Calculated properties

We ran PBEsol on the band of the symmetric C-H stretch of CH3 bonded to Al (one mode per cell) at the reacting site after the step AlMe2* → AlMe* + Me* (earlier: AlMe3 monomer dissociates at its bond to Me) on adsorbate-free amorphous InGaZnO$_4$ (1.2 nm² per periodic cell) (remark: not checked against measurements; one small patch, and a learned potential made the glass; the product may have lower forms) and found that its I$_{IR}$ per cell (E ⊥ surface) is 0.5 km/mol.
When the band of the bend of OH bonded to Si (mixed with the Si-O stretch of OH bonded to Si; motion of the slab's own bonds; 2 modes per cell) at the reacting site before the step O-H* + HfI4 → O-HfI3* + HI on α-cristobalite SiO2(101) with 4.9 single silanols per nm² (1.6 nm² cell) is calculated with PBEsol (remark: not checked against measurements), the I$_{IR}$ per cell (E ⊥ surface) is 23 km/mol.
When the band of the twist of CH2 bonded to C and Si (mixed with the rock of CH3 bonded to C; the higher in wavenumber of 2 such; one mode per cell) at the reacting site after the step Si-H* + Si(nPr)(OMe)3 → Si-Si(nPr)(OMe)2* + MeOH on Si(100)-(2×1), with one H on each dimer atom (1.2 nm² cell) is calculated with PBEsol (remark: not checked against measurements; the product may have lower forms), the I$_{IR}$ per cell (E ⊥ surface) is 0.7 km/mol.
We ran r2SCAN+rVV10 on the band of the wag of NH2 bonded to Si (one mode per cell) at the reacting site after the step N-H* + SiMe3(NMe2) → N-SiMe3* + HNMe2 on β-Si3N4(10-10) with 4.5 NH2 and 4.5 NH per nm² (1.3 nm² cell) (remark: not checked against measurements; the product may have lower forms; less sure, as it couples to atoms that were held) and found that its I$_{IR}$ per cell (E ⊥ surface) is 27 km/mol.